Calculated properties

According to r2SCAN meta-GGA, a neutral Ga vacancy in LaPdGa2Al4 (space group P4/mmm) (32-atom cell) has a mean outward displacement of first-shell atoms from the defect site of -0.137 Å and a maximum host-atom displacement of 0.198 Å.
According to r2SCAN meta-GGA, a neutral tin vacancy (site 3 of 3) in ordered SnS0.2Te0.8 (space group C2/m) (30-atom host supercell) has a mean outward displacement of first-shell atoms from the defect site of -0.014 Å and a maximum host-atom displacement of 0.355 Å.